ilmenite CdSnO3 (R-3), (11-20) surface, 8.2 Å film; AM05; electron affinity (EA): 5.52 eV